DFT results

AlIn2GaO6 (R3); MACE-MPA-0+D3(BJ) (machine-learned potential); formation energy per atom -2.20 eV atom⁻¹
FeNiB (Ima2); MACE-MPA-0 (machine-learned potential); lowest optical phonon frequency at Γ (imaginary shown as negative) 120.8 cm-1
TaWCo6 (P-6m2), neutral antisite tantalum on the cobalt sublattice (TaCo) (site 2 of 2), 24-atom cell, from the pure elements; DFT-r2SCAN (remark: doubtful: it includes the strain energy of another functional's geometry); energy of formation 1.59 eV
PdNiGe (P4/nmm), (001) slab, 12.4 Å film; DFT-PBEsol; mean nearest-neighbour distance 2.418 Å; vertical distance between the film's topmost and bottommost nuclei 10.30 Å; minimum distance between any two atoms 2.355 Å
rock-salt ZrC (Fm-3m), (110) surface, 8.3 Å film; optB86b-vdW; electron work function 3.78 eV [measured: ZrC (Fm-3m): work function = 3.8 eV]
Si2CGe (P3m1), arsenic substituting for carbon (AsC) (site 2 of 2), 1 in 8; DFT-r2SCAN; D(E) averaged from about 0.4 eV below to about 0.4 eV above E_F 0.109 states/eV per atom
2H-WSSe, neutral antisite sulfur on the tungsten sublattice (SW), 24-atom cell; r²SCAN+rVV10 (remark: doubtful: the moment doesn't fit the electron count, so bands are partly filled on this k-mesh); cell spin magnetic moment 0.500 Bohr magnetons; maximum spin magnetic moment on a single atom 0.061 Bohr magnetons
SnSSe (C2/m), sheet, 1 layer; PBEsol+D3(BJ) (remark: doubtful: it includes the strain energy of another functional's geometry); formation energy per atom -0.34 eV atom⁻¹
ordered Hf0.5Zr0.5SiO4 (I-4m2), neutral vacant silicon site (VSi) (site 2 of 2), 36-atom cell; DFT-PBEsol; cell spin magnetic moment 4 Bohr magnetons; maximum spin magnetic moment on a single atom 0.782 Bohr magnetons
ordered AlAs0.5Sb0.5 (P3m1), neutral vacant aluminum site (VAl) (next to 1 As and 3 Sb), 36-atom cell, from the pure elements; r²SCAN+rVV10 (remark: doubtful: it includes the strain energy of another functional's geometry); energy of formation 2.50 eV
SnGe2SiO8 (Cmm2), neutral Sn-on-Ge antisite (site 2 of 2), 24-atom cell; DFT-PBEsol; average outward breathing displacement of the defect's nearest neighbours 0.104 Å; maximum host-atom displacement 0.126 Å
Nb2W3S5Se5 (Cm); DFT-r2SCAN; D(E) averaged from about 0.4 eV below to about 0.4 eV above E_F 0.298 states/eV per atom
Pb2SnHfO6 (P4mm); DFT-PBEsol; calculated bandgap 2.33 eV
ordered Hf0.75Zr0.25N (Pm-3m); PET-OMat-S (machine-learned potential); mean atomic volume 11.8 A^3/atom
InGa3AlBP6 (P1); DFT-PBEsol; H_V (empirical estimate) 8.158 GPa; polycrystalline longitudinal sound velocity 6.405 km s⁻¹; isotropic aggregate V_S 3.700 km s⁻¹; θ_D^el 456.7 K
hexagonal lanthanum sesquioxide (P-3m1); HSE06@PBE; calculated minimum vertical band gap 5.817 eV [measured: La2O3 (C-form, Ia-3): optical gap = 5.6 eV (film, onset of strong absorption, UV absorption edge)]
ordered SnSe1.25S0.75 (Cm), sheet, 1 layer; r²SCAN+D3(BJ) (remark: doubtful); IP 6.42 eV
B2 AuZn (Pm-3m), (110) surface, 13.5 Å film; DFT-PBEsol; electron work function 4.98 eV
MgSn5O6 (Cm), sheet, 2 layers; r²SCAN+rVV10 (remark: doubtful); CBM depth below vacuum 3.32 eV
Ga3PAs2 (Imm2), (010) slab, 5.9 Å film; DFT-PBEsol; IP 5.18 eV
ordered W0.5Mo0.5Se0.5Te1.5 (Pm); rev-vdW-DF2; lattice constant a 6.014 Å; b-axis lattice constant 3.476 Å; length of lattice vector c 13.96 Å; density ρ 8.443 g/cm3; mean nearest-neighbour distance 2.641 Å; lattice angle β of the conventional cell 90.79 degrees
Cd2Zn3S5 (Cm), neutral Zn vacancy (site 3 of 3), 30-atom cell; DFT-PBEsol (remark: doubtful: the moment doesn't fit the electron count, so bands are partly filled on this k-mesh); cell spin magnetic moment 0.862 Bohr magnetons; maximum spin magnetic moment on a single atom 0.080 Bohr magnetons
CdHgS2 (Cm), Cl substituting for S (site 1 of 6), 16.7% Cl; PBEsol+D3; calculated E_gap (HOMO-LUMO) 0.000 eV
Al2NP (R-3m); DFT-PBE; lowest optical phonon frequency at Γ (imaginary shown as negative) 178.8 cm-1
Au5CuSn6 (C2/m); DFT-PBEsol; lattice constant a 13.18 Å; b-axis lattice constant 4.324 Å; length of lattice vector c 9.196 Å
ordered InTe0.75S0.25, sheet; MACE-MPA-0 (machine-learned potential); formation energy per atom -0.39 eV atom⁻¹
Pt2SSe2Te (P3m1), Cl substituting for Te, 11.1% Cl; r²SCAN+D3(BJ); lattice constant a 3.763 Å; length of lattice vector c 10.20 Å; average distance from the dopant site to its 3 nearest neighbors 2.552 Å; change in cell volume per atom -0.001 %
B2NP (R3m), (11-20) slab, 8.6 Å film; PW91; IP 4.80 eV
ordered ScAl0.5In0.5O3 (Cm); DFT-PBEsol; directionally averaged hole effective mass (harmonic mean) 2.157 m0
SnMgTiTe4 (R3m); PET-OMat-S (machine-learned potential) (remark: doubtful: it includes the strain energy of another functional's geometry); formation energy per atom -0.48 eV atom⁻¹
Sc2InAlN4 (P2/m); DFT-r2SCAN; lattice constant a 5.382 Å; b-axis lattice constant 3.169 Å; length of lattice vector c 5.487 Å
LuScSi2O7 (C2), calcium substituting for scandium (CaSc), 1 in 4; DFT-PBE; cell spin magnetic moment 1 Bohr magnetons; maximum spin magnetic moment on a single atom 0.107 Bohr magnetons